| Crystal | Space group | System | Method | Remark | Result |
|---|---|---|---|---|---|
| the reaction Al(CH3)3* → Al(CH3)2* + CH3* on Al-terminated Al3Ti(110) precovered with 3.6 CH3CH(CH3)O per nm² | - | 1.4 nm² cell | optB88-vdW//rev-vdW-DF2 | the same calculation in rev-vdW-DF2 missed its lab check on clean surfaces' barriers; the saddle has no imaginary mode on a rigid slab; the layer rearranges into a higher form than its reference, and a lower one may exist | TS energy vs. gas-phase reactant 0.08 eV |
| 2L GaS in the parallel AbbA BccB structure | - | -2% in-plane biaxial strain, sites labeled bottom to top, uppercase for anions and lowercase for cations | HSE06 on r²SCAN+rVV10 geometries | not checked against measurements | average electrostatic potential at the top-layer atoms relative to the bottom-layer atoms -9.3 mV |
| (2×2)-O/Ru(0001) (0.25 ML, hcp hollow) | - | C atom (bonded to 3 H and C; one of 2 alike) of intact adsorbed SiH3(NEt2), surface concentration Γ = 0.99 nm⁻² | RPBE ΔSCF on r²SCAN+rVV10 geometries | not checked against measurements; at best metastable, as a reacted form is lower; the hole is probably overscreened in this small cell | core-level C 1s binding-energy shift (relative to C bonded to 3 H and C in gaseous SiH3(NEt2), after adding the adsorbate-free surface's work function) -0.93 eV |
| single W adatom on the Cu(111) surface whose outermost layer is one-quarter Al | - | - | r²SCAN+rVV10 | this method missed its lab check on metal adatoms; functionals disagree on its spin; the added element's arrangement is assumed | adsorption energy referenced to the isolated gas-phase atom (negative if bound) -3.380 eV |
| amorphous As2Se3 | - | reaction As-As + HF → As-F + H-As of one molecule with one As-As bond, at one 2.57 Å bond picked for a low product, with the attacked As bonded to 2 Se and 1 As, and the leaving As to 2 Se and 1 As at angles of 97° and 98° to the bond, in the product | r²SCAN+rVV10 | a learned potential made the glass | Bader charge on As at the site of attack 0.94 e; QTAIM charge of the leaving As atom 0.68 e; net Bader charge on the reacting molecule's F -0.73 e; q_Bader(transferred H) -0.23 e |
| alpha-Al2O3 | R-3c | F on O's site next to F on O's site, charge +1, spin 1/2, about C2 symmetry, nucleus: O with 4 Al at 1.86 to 2.03 Å, 1.86 Å from the atom with the most spin, mean of 2 alike | HSE06 | this charge is never the stable one | site-projected net spin of p character (PAW sphere) 0.018 electrons |
| amorphous-phase In2O3 | - | In atom (bonded to 5 O; to 6 O without the defect; 2.24 Å from the defect) at an O vacancy (charge +2; the missing O was bonded to 4 In; nearest metals In at 2.2 Å, In at 2.6 Å, In at 2.7 Å, In at 2.8 Å and In at 3.6 Å) | LAK on r²SCAN geometries | such values missed their lab check, which had only other elements; a learned potential made the glass; includes a lasting rearrangement of the glass | C_Q(¹¹⁵In) 160 MHz |
| ordered AlSb0.75As0.25 | P-43m, no. 215 | point defect Co_i, alloy with ordered site occupancies | r²SCAN+rVV10 with HSE06 band edges | a lower state may be missing | q_max (stable charge states) 1 e; lowest stable charge state q 0.00 e |
| amorphous-phase Ga2O3 | - | O atom (bonded to 4 Ga at 1.93 to 2.10 Å), quenched sample no. 7, free of defects | HSE06 on r²SCAN geometries | such values missed their lab check; a learned potential made the glass | ¹⁷O NMR quadrupolar coupling parameter C_Q -1.87 MHz |
| ordered Hf0.5Zr0.5O2 | Pc, no. 7 | Al_Zr–Y_Hf center, polar orthorhombic phase, Hf and Zr in alternate (001) planes, charge -1, spin 1/2, about C1 symmetry, nucleus: Y with 7 O at 2.14 to 2.43 Å, part of the defect, 2.43 Å from the atom with the most spin | PBEsol on HSE06 geometries | this charge is never the stable one | Voronoi atomic spin population ρ -0.003 electrons |
| amorphous Ga-Zn-O with Ga:Zn = 1:1 | - | O atom (bonded to 1 Ga and 2 Zn at 1.80 to 1.97 Å), quenched sample no. 8, free of defects | HSE06 on r²SCAN geometries | such values missed their lab check; a learned potential made the glass | ¹⁷O NMR quadrupolar coupling parameter C_Q 5.02 MHz |
| gaseous HOBr | - | name: hypobromous acid | binary-encounter-Bethe (BEB) theory on G0W0 levels//ωB97X-D3(BJ) | not checked against measurements | electron impact energy at maximum σ_ion 75 eV |
| hydroxylated m-HfO2(-111) termination (per nm²: 2.3 terminal OH, 2.3 μ-OH, 2.3 H2O) | - | C atom (in C5HF6O2; bonded to H and 2 C) of reacted hexafluoroacetylacetone (enol) (split into C5HF6O2 (on Hf) and H (on O)), surface concentration Γ = 0.76 nm⁻² | r²SCAN ΔSCF on r²SCAN+rVV10 geometries | not checked against measurements; other products may be lower | shift in carbon 1s binding energy from that of carbon bonded to hydrogen and 2 carbon atoms in hexafluoroacetylacetone vapour -2.01 eV; initial-state part of the C 1s shift (relative to C bonded to H and 2 C in gaseous Hhfac) -0.81 eV; final-state (screening) part of the C 1s shift (relative to C bonded to H and 2 C in gaseous Hhfac) -1.20 eV |
| amorphous In-Ga oxide (In:Ga = 1:5) | - | In atom (bonded to 5 O at 2.07 to 2.30 Å), defect-free, quenched sample 3 | HSE06 on r²SCAN geometries | such values missed their lab check, which had only other elements; a learned potential made the glass | C_Q(¹¹⁵In) 96 MHz |
| low-cristobalite SiO2(101) carrying 4.9 single (Q³) SiOH groups per 100 Å² | - | reaction O-Nb(OEt)4* + H2O → O-Nb(OH)(OEt)3* + EtOH (co-reactant's ligand exchange; following O-H* + Nb(OEt)5 → O-Nb(OEt)4* + EtOH; the grafted Nb is bonded to one O and one OH of the surface), calculated in a cell of 1.63 square nanometers | r²SCAN+rVV10 | - | E_HOMO (slab, vs. vacuum, after reaction, any gas product removed) -6.94 eV; slab LUMO energy relative to vacuum after the reaction step (any gaseous product removed) -2.38 eV; reaction-induced change in the cell's outward surface dipole, with any gaseous byproduct removed, relative to the surface before the step 0.07 e Å |
| hexagonal gallium nitride | - | P_N–Ga_i center, total magnetization (μB): 1 for q = +2, 0 for q = +1 | r²SCAN + one-dimensional multiphonon theory with HSE06 coupling | one charge is never the lowest (negative U); depends on where the coupling is taken; such values missed their lab check badly, and real capture can be far faster | direct non-radiative multiphonon capture cross-section for holes at room temperature, defect initially in charge state +1 3.8e-18 cm² |
| silicon-I | - | S_Si–H_i center, charge 0, spin 1/2, about C3v symmetry, nucleus: Si with 4 Si at 2.36 to 2.37 Å, 5.91 Å from the atom with the most spin, mean of 6 alike | PBEsol on HSE06 geometries | the cell is far too small for this state | Voronoi atomic spin population ρ 0.009 electrons |
| 4H-silicon carbide | - | point defect S_Si, 4H polytype, charge -1, spin 1/2, on the quasi-cubic site of Si, about Cs symmetry, nucleus: Si with 4 C at 1.88 to 1.89 Å, 1.88 Å from the atom with the most spin, mean of 2 alike | HSE06 | the isotropic part lacks core polarization | ²⁹Si HFC Axx (principal value of smallest magnitude) 7.77 MHz; middle principal silicon-29 HFC value by magnitude 10.6 MHz; ²⁹Si A-tensor eigenvalue of greatest magnitude 11.4 MHz |
| fcc Ir Σ9 (221)[1-10] symmetrical tilt grain boundary containing Co | - | sitting substitutionally on Ir positions, solute excess counted as 1.13 solute atoms per nm² | PBEsol + Landauer transport | the same calculation in r2SCAN missed its lab check on pure metals' clean boundaries; what a magnetic solute adds depends strongly on the functional; may not be converged | solute contribution to the specific grain boundary resistance 0.034 fΩ m²; Sharvin-corrected specific resistance 0.644 fΩ m²; R̄ 56.0 %; Landauer conductance per unit area 0.8697 ×10¹⁵ S/m² |
| a 4-layer stack of GaSe in AbbA CaaC AbbA BaaB stacking | - | sites lettered from the bottom, anions in capitals | r²SCAN+rVV10 | - | unit-cell parameter frozen at the single-layer value 3.751 angstrom |
| Ar at the Mo(110)/TiN(001) coincidence interface | - | 0.84 nm² of interface per solute atom, surface cell ratio 12:10, relative rotation 26.2°, residual TiN strain -1.9% / -4.1% | r²SCAN | this method missed its lab check; an idealized interface, with no sites tried inside the TiN; the fracture surfaces are metastable | solute-induced change in the work of separation per solute atom in the Rice-Wang model, solute on the Mo side after fracture (negative = embrittling) -5.14 eV; work of separation with solute minus that without, per area (solute on the Mo side of the fracture) -0.98 J/m^2 |
| amorphous InGaZnO4 with 6.9 OH groups/nm² | - | surface Ga atom (bonded to 3 O, and to N of the adsorbate; 1.1 Å below the adsorbate-free surface's top heavy atom) beside the adsorbed product of the step O-Zr(C5H5)(NMe2)2* + H2O → O-Zr(C5H5)(NMe2)(OH)* + HNMe2 (earlier: ZrCp(NMe2)3 binds at O-H and loses NMe2 as HNMe2), surface concentration Γ = 0.86 nm⁻² | PBEsol ΔSCF on r²SCAN+rVV10 geometries | its lab check passed, but had no case like this; one small patch, and a learned potential made the glass; the surface is metastable, as it has a lower form; the product may have lower forms | Ga 2p3/2 CLS relative to the substrate component 0.21 eV |
| hexagonal lanthanum oxide | P-3m1, no. 164 | point defect B_La | r²SCAN with HSE06 band edges | r2SCAN misplaces the host's 4f levels; the carriers may be the host's own; a charge may not be stable; the host's gap may be too narrow; the carriers probably lie mostly on the host's atoms | ε(3+/2+) − Ev 0.73 eV; Ec − ε(3+/2+) 4.55 eV; ε(2+/0) − Ev 1.20 eV; Ec − ε(2+/0) 4.08 eV |
| C dangling bond back-bonded to three Si atoms near the interface of SiO2 on the polar (0001) and (000-1) faces of 4H-SiC | - | 0.8 Å into the 4H-SiC from interface 2, the C face, (000-1), of 4H-SiC against SiO2, total charge 0, reaction: C-H + HCl → C-Cl + H2 | RPBE | one path at one site in one model; an end point may not be fully relaxed; the reactants have a lower arrangement; not checked against measurements | energy barrier from the initial state to the transition state 5.72 eV |